Simulation summary

[r2SCAN] (110)-oriented Ga2Sn2O7 surface (I4/m): surface energy σ = 0.94 J m-2
[r2SCAN] (110)-oriented Hf2TaPt6 surface (Cmcm): surface energy σ = 1.82 J m-2
[r2SCAN] (041)-oriented CaPb5 surface (Cmmm): surface energy σ = 0.43 J m-2
[r²SCAN+rVV10] (001)-oriented Ag2ZnSnTeS3 surface (Cm) (remark: may be polar): surface energy σ = 0.94 J m-2
[r2SCAN] (10-11)-oriented SrOs3PtSb12 surface (R-3): surface energy σ = 1.11 J m-2
[r²SCAN+rVV10] (210)-oriented BiAl2S4 surface (P4/nnc): surface energy σ = 0.48 J m-2
[r2SCAN] (11-1)-oriented Hf2Zr2Os2PdPtSb4 surface (C2) (remark: may be polar): surface energy σ = 1.76 J m-2
[r2SCAN] (331)-oriented Zr4Pt2N surface (Fd-3m): surface energy σ = 2.16 J m-2
[r2SCAN] GaWN3 (Cc), (021) surface (remark: may be polar): surface energy σ = 1.27 J m-2
[r2SCAN] HgAs2O6 (P-31m), (10-10) surface: surface energy σ = 0.77 J m-2
[r2SCAN] (11-21)-oriented SrGe8O2 surface (P-3m1): surface energy σ = 1.04 J m-2
[r2SCAN] Zn2HfTiN4 (Pc), (010) surface: surface energy σ = 1.75 J m-2
[r2SCAN] (110)-oriented Ag2InAlTe4 surface (P222_1): surface energy σ = 0.27 J m-2
[r²SCAN+rVV10] (210)-oriented PbBiTeI3 surface (P-4m2): surface energy σ = 0.25 J m-2
[r2SCAN] (012)-oriented PbLaBi3Nb2O11Te surface (C2/m): surface energy σ = 0.72 J m-2
[r2SCAN] (001)-oriented VNiPt2 surface (Pmmn), no spin: surface energy σ = 1.99 J m-2
[r2SCAN] (331)-oriented Ba2PbTiO6 surface (Fm-3m): surface energy σ = 1.08 J m-2
[r2SCAN] NaCa3Gd4Ti3Ta4NbO28 (P1), (010) surface: surface energy σ = 0.95 J m-2
[r²SCAN+rVV10] KBa3AgHgBi2 (Pmm2), (112) surface: surface energy σ = 0.53 J m-2
[r2SCAN] (010)-oriented ScSbO4 surface (Pnc2): surface energy σ = 1.84 J m-2
[r²SCAN+D4] (010)-oriented GeTe surface (Cmc2_1): surface energy σ = 0.19 J m-2
[PBEsol] (10-13)-oriented SrCu2Al surface (P6_3/mmc): surface energy σ = 1.07 J m-2
[r²SCAN+rVV10] (0001)-oriented CdSb2Se2S2 surface (R-3m): surface energy σ = 0.15 J m-2
[PBEsol] (111)-oriented TaW2B surface (Cmcm): surface energy σ = 3.55 J m-2